DFT results

RPBE on r2SCAN geometries predicts that one impact of a neutral 25 eV Cl atom on bare Si(100), with buckled dimers (p(2×2)) (incident along the normal, on a line that passes 1.79 Å from Si at the top and 0.84 Å from Si 1.4 Å below the top, slab at 0 K, at the moment of the greatest force on the projectile) (remark: not checked against measurements; one trajectory, not a mean) has a potential energy (relative to the slab at rest and the projectile far away) of 5.91 eV.
RPBE on r2SCAN geometries predicts that one impact of a neutral 25 eV Ne atom on fluorinated monoclinic HfO₂(-111) at a coverage of 18.3 F nm⁻² (normal-incidence trajectory, lateral offset 1.14 Å from F (1.0 Å above top) and 1.30 Å from Hf (0.5 Å below top), T = 0 K, evaluated when the force on the projectile is greatest) (remark: not checked against measurements; one trajectory, not a mean) has a potential energy (relative to the slab at rest and the projectile far away) of 6.13 eV.
PBEsol on r2SCAN geometries predicts that one impact of a neutral 25 eV Ar atom on low-cristobalite SiO₂(101) carrying 4.9 non-geminal silanols per nm², with 4.9 HCl per nm² added (0° incidence, line of flight 1.69 Å from H located 0.7 Å above the top and 1.79 Å from O located at the top, surface temperature 0 K, at the frame of greatest force on the projectile) (remark: not checked against measurements; one trajectory, not a mean) has a potential energy (relative to the slab at rest and the projectile far away) of 13.27 eV.
r2SCAN meta-GGA gives one impact of a neutral 25 eV He atom on bare W(100) slab (impacting along the normal, in-plane distances 1.21 Å and 1.58 Å from two uppermost W atoms, at 0 K, when the force on the projectile peaks) (remark: not checked against measurements; one trajectory, not a mean) a potential energy (relative to the slab at rest and the projectile far away) of 21.23 eV.